DFT results

| formula | space group | functional | magnitude of CQ(Ru) [MHz] | frequency of the uppermost Ru NQR line [MHz] |
|---|---|---|---|---|
| Sn3RuSr | I4mm | r2SCAN | 33.8 | 10.1 |